Computed values

Task: estimate the r²SCAN+rVV10 and r²SCAN result for SrSn3Se4 [Pm].
Answer: longitudinal piezoelectric e constant maximised over direction 1.09 C/m², highest longitudinal piezoelectric charge constant d 40.7 pC/N, maximum shear piezoelectric coefficient d 50.3 pC/N, abs(dh) 23.0 pC/N, largest longitudinal piezoelectric voltage constant 94.0 mV m/N and maximum thickness-shear-mode (TSM) coupling coefficient k² 8.1 %

Task: estimate the r²SCAN result for ZnO [P6_3mc].
Answer: longitudinal piezoelectric e constant maximised over direction 1.12 C/m², highest longitudinal piezoelectric charge constant d 9.2 pC/N, maximum shear piezoelectric coefficient d 13.8 pC/N, abs(dh) 0.0 pC/N, largest longitudinal piezoelectric voltage constant 93.1 mV m/N and maximum thickness-mode electromechanical coupling coefficient k_t² 6.2 %

Task: estimate the r²SCAN result for SrLaAl3O7 [Cmm2].
Answer: longitudinal piezoelectric e constant maximised over direction 0.35 C/m², highest longitudinal piezoelectric charge constant d 3.8 pC/N, maximum shear piezoelectric coefficient d 9.9 pC/N, abs(dh) 0.9 pC/N, largest longitudinal piezoelectric voltage constant 38.0 mV m/N and maximum thickness-mode electromechanical coupling coefficient k_t² 0.8 %

Q: What does r²SCAN give for CuGaSeS [Cc]?
A: The longitudinal piezoelectric e constant maximised over direction is 0.13 C/m², the highest longitudinal piezoelectric charge constant d is 1.0 pC/N, the maximum shear piezoelectric coefficient d is 1.1 pC/N, the abs(dh) is 0.9 pC/N, the largest longitudinal piezoelectric voltage constant is 10.9 mV m/N and the maximum thickness-mode electromechanical coupling coefficient k_t² is 0.1 %.

Q: What does r²SCAN+rVV10 and r²SCAN give for Ag4ZrSe4 [I-42m]?
A: The longitudinal piezoelectric e constant maximised over direction is 0.26 C/m², the abs(dh) is 0.0 pC/N and the maximum clamped-film piezoelectric constant e31,f is 0.46 C/m².

Task: estimate the r²SCAN+rVV10 and r²SCAN result for BeCdSn2As4 [I-4].
Answer: longitudinal piezoelectric e constant maximised over direction 0.04 C/m², highest longitudinal piezoelectric charge constant d 0.5 pC/N, maximum shear piezoelectric coefficient d 1.9 pC/N, abs(dh) 0.0 pC/N, largest longitudinal piezoelectric voltage constant 4.0 mV m/N and maximum thickness-mode electromechanical coupling coefficient k_t² 0.0 %

Q: What does r²SCAN+rVV10 and r²SCAN give for GeO [Pmn2_1]?
A: The longitudinal piezoelectric e constant maximised over direction is 0.82 C/m², the highest longitudinal piezoelectric charge constant d is 6.2 pC/N, the maximum shear piezoelectric coefficient d is 10.9 pC/N, the abs(dh) is 3.1 pC/N, the largest longitudinal piezoelectric voltage constant is 50.4 mV m/N and the maximum thickness-mode electromechanical coupling coefficient k_t² is 3.7 %.

Task: estimate the r²SCAN+U and HSE06 result for FeCr2SeS3 [Cm].
Answer: longitudinal piezoelectric e constant maximised over direction 0.09 C/m², highest longitudinal piezoelectric charge constant d 1.7 pC/N, maximum shear piezoelectric coefficient d 5.3 pC/N, abs(dh) 0.5 pC/N, largest longitudinal piezoelectric voltage constant 13.2 mV m/N and maximum thickness-mode electromechanical coupling coefficient k_t² 0.1 %

Q: What does r²SCAN give for La5Y11O24 [P1]?
A: The longitudinal piezoelectric e constant maximised over direction is 0.24 C/m², the highest longitudinal piezoelectric charge constant d is 1.3 pC/N, the maximum shear piezoelectric coefficient d is 1.3 pC/N, the abs(dh) is 0.8 pC/N, the largest longitudinal piezoelectric voltage constant is 9.9 mV m/N and the maximum thickness-mode electromechanical coupling coefficient k_t² is 0.2 %.

Task: estimate the r²SCAN result for Ca2InAlO5 [Cmc2_1].
Answer: longitudinal piezoelectric e constant maximised over direction 0.98 C/m², highest longitudinal piezoelectric charge constant d 15.2 pC/N, maximum shear piezoelectric coefficient d 15.4 pC/N, abs(dh) 10.8 pC/N, largest longitudinal piezoelectric voltage constant 110 mV m/N and maximum thickness-mode electromechanical coupling coefficient k_t² 6.9 %

Task: estimate the r²SCAN result for SrZrGe2O7 [C2].
Answer: longitudinal piezoelectric e constant maximised over direction 0.87 C/m², highest longitudinal piezoelectric charge constant d 7.1 pC/N, maximum shear piezoelectric coefficient d 15.0 pC/N, abs(dh) 2.9 pC/N, largest longitudinal piezoelectric voltage constant 59.6 mV m/N and maximum thickness-mode electromechanical coupling coefficient k_t² 3.6 %

Q: What does r²SCAN give for Cu3P11 [Cm]?
A: The longitudinal piezoelectric e constant maximised over direction is 0.26 C/m², the highest longitudinal piezoelectric charge constant d is 2.2 pC/N, the maximum shear piezoelectric coefficient d is 3.6 pC/N, the abs(dh) is 1.0 pC/N, the largest longitudinal piezoelectric voltage constant is 18.6 mV m/N and the maximum thickness-mode electromechanical coupling coefficient k_t² is 0.4 %.

Q: What does r²SCAN+rVV10 and r²SCAN give for ordered Hg0.5Cd0.5Te [I-42d]?
A: The longitudinal piezoelectric e constant maximised over direction is 0.09 C/m², the highest longitudinal piezoelectric charge constant d is 2.4 pC/N, the maximum shear piezoelectric coefficient d is 4.2 pC/N, the abs(dh) is 0.0 pC/N, the largest longitudinal piezoelectric voltage constant is 16.5 mV m/N and the maximum thickness-mode electromechanical coupling coefficient k_t² is 0.1 %.

Task: estimate the r²SCAN and HSE06 result for SrRhTeO6 [P312].
Answer: longitudinal piezoelectric e constant maximised over direction 0.18 C/m², highest longitudinal piezoelectric charge constant d 2.0 pC/N, maximum shear piezoelectric coefficient d 4.4 pC/N, abs(dh) 0.0 pC/N, largest longitudinal piezoelectric voltage constant 19.9 mV m/N and maximum thickness-mode electromechanical coupling coefficient k_t² 0.1 %

Task: estimate the r²SCAN result for TaNbO5 [Cc].
Answer: longitudinal piezoelectric e constant maximised over direction 3.47 C/m², highest longitudinal piezoelectric charge constant d 49.8 pC/N, maximum shear piezoelectric coefficient d 75.7 pC/N, abs(dh) 31.2 pC/N, largest longitudinal piezoelectric voltage constant 114 mV m/N and maximum thickness-mode electromechanical coupling coefficient k_t² 33.9 %

Q: What does r²SCAN+U and HSE06 give for Nd3FeO6 [Cmc2_1]?
A: The longitudinal piezoelectric e constant maximised over direction is 0.21 C/m², the highest longitudinal piezoelectric charge constant d is 2.4 pC/N, the maximum shear piezoelectric coefficient d is 5.9 pC/N, the abs(dh) is 0.4 pC/N, the largest longitudinal piezoelectric voltage constant is 18.6 mV m/N and the maximum thickness-mode electromechanical coupling coefficient k_t² is 0.2 %.

Task: estimate the r²SCAN result for Zn2OSe [I-42d].
Answer: longitudinal piezoelectric e constant maximised over direction 0.37 C/m², highest longitudinal piezoelectric charge constant d 3.5 pC/N, maximum shear piezoelectric coefficient d 6.3 pC/N, abs(dh) 0.0 pC/N, largest longitudinal piezoelectric voltage constant 35.0 mV m/N and maximum thickness-mode electromechanical coupling coefficient k_t² 0.8 %

Q: What does r²SCAN give for ordered Mg0.5Zn0.5S [Pmn2_1]?
A: The longitudinal piezoelectric e constant maximised over direction is 0.43 C/m², the highest longitudinal piezoelectric charge constant d is 6.2 pC/N, the maximum shear piezoelectric coefficient d is 9.1 pC/N, the abs(dh) is 0.2 pC/N, the largest longitudinal piezoelectric voltage constant is 85.7 mV m/N and the maximum thickness-mode electromechanical coupling coefficient k_t² is 2.3 %.

Task: estimate the r²SCAN+rVV10 and r²SCAN result for orthorhombic GeS2 [Fdd2].
Answer: longitudinal piezoelectric e constant maximised over direction 0.09 C/m², highest longitudinal piezoelectric charge constant d 3.3 pC/N, maximum shear piezoelectric coefficient d 8.7 pC/N, abs(dh) 2.5 pC/N, largest longitudinal piezoelectric voltage constant 52.4 mV m/N and maximum thickness-mode electromechanical coupling coefficient k_t² 0.4 %

Task: estimate the r²SCAN result for β-BaMo2TeO9.
Answer: longitudinal piezoelectric e constant maximised over direction 1.34 C/m², highest longitudinal piezoelectric charge constant d 20.6 pC/N, maximum shear piezoelectric coefficient d 47.4 pC/N, abs(dh) 9.1 pC/N, largest longitudinal piezoelectric voltage constant 80.6 mV m/N and maximum thickness-mode electromechanical coupling coefficient k_t² 8.2 %

Q: What does r²SCAN give for Nb2O5 [P2_12_12_1]?
A: The longitudinal piezoelectric e constant maximised over direction is 0.94 C/m², the highest longitudinal piezoelectric charge constant d is 12.3 pC/N, the maximum shear piezoelectric coefficient d is 29.5 pC/N, the abs(dh) is 0.0 pC/N, the largest longitudinal piezoelectric voltage constant is 51.2 mV m/N and the maximum thickness-mode electromechanical coupling coefficient k_t² is 3.3 %.

Task: estimate the r²SCAN result for CuAu2PS4 [P1].
Answer: longitudinal piezoelectric e constant maximised over direction 0.82 C/m², highest longitudinal piezoelectric charge constant d 14.1 pC/N, maximum shear piezoelectric coefficient d 19.5 pC/N, abs(dh) 13.0 pC/N, largest longitudinal piezoelectric voltage constant 134 mV m/N and maximum thickness-mode electromechanical coupling coefficient k_t² 9.0 %

Task: estimate the r²SCAN+rVV10 and r²SCAN result for In2Te2S [Imm2].
Answer: longitudinal piezoelectric e constant maximised over direction 0.39 C/m², highest longitudinal piezoelectric charge constant d 11.3 pC/N, maximum shear piezoelectric coefficient d 25.5 pC/N, abs(dh) 4.4 pC/N, largest longitudinal piezoelectric voltage constant 116 mV m/N and maximum thickness-mode electromechanical coupling coefficient k_t² 2.7 %

Task: estimate the r²SCAN result for K2ZnSi2O6 [C222_1].
Answer: longitudinal piezoelectric e constant maximised over direction 0.22 C/m², highest longitudinal piezoelectric charge constant d 3.3 pC/N, maximum shear piezoelectric coefficient d 6.5 pC/N, abs(dh) 0.0 pC/N, largest longitudinal piezoelectric voltage constant 49.1 mV m/N and maximum thickness-mode electromechanical coupling coefficient k_t² 0.7 %

Task: estimate the r²SCAN+rVV10 and r²SCAN result for Ga3AsTeSe2 [Cm].
Answer: longitudinal piezoelectric e constant maximised over direction 0.27 C/m², highest longitudinal piezoelectric charge constant d 3.8 pC/N, maximum shear piezoelectric coefficient d 6.7 pC/N, abs(dh) 3.2 pC/N, largest longitudinal piezoelectric voltage constant 34.8 mV m/N and maximum thickness-mode electromechanical coupling coefficient k_t² 0.8 %

Q: What does r²SCAN and PBEsol+U give for V4SiTe4S4 [F-43m]?
A: The longitudinal piezoelectric e constant maximised over direction is 0.03 C/m², the highest longitudinal piezoelectric charge constant d is 0.4 pC/N, the maximum shear piezoelectric coefficient d is 0.8 pC/N, the abs(dh) is 0.0 pC/N, the largest longitudinal piezoelectric voltage constant is 3.4 mV m/N and the maximum thickness-mode electromechanical coupling coefficient k_t² is 0.0 %.

Task: estimate the r²SCAN+rVV10 and r²SCAN result for Bi2Te2S [R3m].
Answer: longitudinal piezoelectric e constant maximised over direction 1.01 C/m², highest longitudinal piezoelectric charge constant d 34.1 pC/N, maximum shear piezoelectric coefficient d 64.1 pC/N, abs(dh) 19.7 pC/N, largest longitudinal piezoelectric voltage constant 120 mV m/N and maximum thickness-mode electromechanical coupling coefficient k_t² 8.1 %

Task: estimate the r²SCAN+rVV10 and r²SCAN result for C4H5LiO6 [P2_1].
Answer: longitudinal piezoelectric e constant maximised over direction 0.15 C/m², highest longitudinal piezoelectric charge constant d 8.4 pC/N, abs(dh) 2.1 pC/N, largest longitudinal piezoelectric voltage constant 254 mV m/N, maximum thickness-mode electromechanical coupling coefficient k_t² 1.4 % and maximum thickness-shear-mode (TSM) coupling coefficient k² 6.0 %

Task: estimate the r²SCAN+rVV10 and r²SCAN result for ordered YAgTe1.5Se0.5 [Cm].
Answer: longitudinal piezoelectric e constant maximised over direction 0.30 C/m², highest longitudinal piezoelectric charge constant d 4.4 pC/N, maximum shear piezoelectric coefficient d 12.8 pC/N, abs(dh) 0.9 pC/N, largest longitudinal piezoelectric voltage constant 27.4 mV m/N and maximum thickness-mode electromechanical coupling coefficient k_t² 0.6 %

Task: estimate the r²SCAN result for cubic CsClO4 [F-43m].
Answer: longitudinal piezoelectric e constant maximised over direction 0.04 C/m², highest longitudinal piezoelectric charge constant d 4.0 pC/N, maximum shear piezoelectric coefficient d 6.9 pC/N, abs(dh) 0.0 pC/N, largest longitudinal piezoelectric voltage constant 97.0 mV m/N and maximum thickness-mode electromechanical coupling coefficient k_t² 0.2 %

Q: What does r²SCAN give for Pb2ZrTiO6 [Cm]?
A: The longitudinal piezoelectric e constant maximised over direction is 7.37 C/m², the abs(dh) is 21.4 pC/N, the largest longitudinal piezoelectric voltage constant is 119 mV m/N, the maximum thickness-mode electromechanical coupling coefficient k_t² is 36.1 %, the maximum thickness-shear-mode (TSM) coupling coefficient k² is 81.2 % and the maximum clamped-film piezoelectric constant e31,f is 12.6 C/m².

Q: What does r²SCAN give for PbReO4Cl [Pmn2_1]?
A: The longitudinal piezoelectric e constant maximised over direction is 1.61 C/m², the highest longitudinal piezoelectric charge constant d is 60.4 pC/N, the maximum shear piezoelectric coefficient d is 49.9 pC/N, the abs(dh) is 61.0 pC/N, the largest longitudinal piezoelectric voltage constant is 283 mV m/N and the maximum thickness-mode electromechanical coupling coefficient k_t² is 45.5 %.